Calculated properties

[r²SCAN] TlPd₂Pt in P4/mmm, tetragonal, (001) biaxial strain, ε = +0.8%: mean atomic volume = 16.8 A^3/atom
[GGA-PBEsol] Zn₄HgCdS₆ in P3m1, trigonal: polycrystalline shear modulus in the Voigt-Reuss-Hill approximation = 25.73 GPa, E_VRH = 68.76 GPa, elastic stiffness constant C11 = 101.5 GPa, elastic stiffness constant C12 = 52.42 GPa, elastic stiffness constant C13 = 47.25 GPa
[PET-OMat-S+D3(BJ) (machine-learned potential)] Cu3VSSe3 in R3m: polycrystalline shear modulus in the Voigt-Reuss-Hill approximation = 23.80 GPa, E_VRH = 60.62 GPa, elastic stiffness constant C11 = 77.80 GPa, elastic stiffness constant C12 = 29.13 GPa, elastic stiffness constant C13 = 30.71 GPa, elastic stiffness constant C33 = 65.76 GPa
[GGA-PBEsol] Zn₃Cd₄S₆Se in R3m, rhombohedral: mean atomic volume = 22.8 A^3/atom
[PET-MAD-S 1.6 (machine-learned potential)] InAl₃Ga₄As₆Sb₂ in Cm, monoclinic, uniaxial strain ∥ [100]: +2.4%: mean atomic volume = 25.3 A^3/atom
[PET-OMat-S (machine-learned potential)] MoCu₂Se₄ in Aem2, orthorhombic (remark: doubtful: it includes the strain energy of another functional's geometry): energy relative to the I-42m ordering = 244.5 meV/atom
[r2SCAN+rVV10] Al₂InVCa₂S₈ in P-42m, tetragonal: largest on-site spin moment = 1.803 Bohr magnetons
[HSE] InZnCsCl₆ in P312, trigonal: m_e* = 0.68 m_0
[MACE-MPA-0 (machine-learned potential)] BiIn₂AgNi₃ in Cm, monoclinic: wavenumber of the lowest-lying optical phonon at the Brillouin zone centre (negative if imaginary) = 58.93 cm-1
[MS0] MgSc4Co5 in P4/mmm: density of states within about 0.2 eV of the Fermi energy = 0.332 states/eV per atom
[r²SCAN] CdGeCl₆ in R-3, rhombohedral: m_e* = 0.52 m_0
[r²SCAN] CoMo₅W₂ in Pmmm, orthorhombic: mean atomic volume = 15.2 A^3/atom